Computed values

Mo(110) slab with a p(2×1) array of O adatoms in threefold-coordinated hollows (½ monolayer), surface Mo atom (bonded to O and 10 Mo, and to O of the adsorbate; 1.2 Å below the adsorbate-free surface's top heavy atom; one of 2 alike) beside reacted N2O (split into N2 (on Mo) and O (on Mo)), adsorption density 0.89 nm⁻² by r2SCAN+rVV10 (remark: other products may be lower) → length of the Mo–O bond 2.05 angstrom, shortest Mo–Mo bond length 2.62 angstrom, length of the longest molybdenum–molybdenum bond 3.16 angstrom, length of the Mo-O bond to the adsorbed species 2.00 angstrom